Within HISS, CaNiSi2 (R-3m) is found to have a volume per atom of 17.4 Å^3/atom.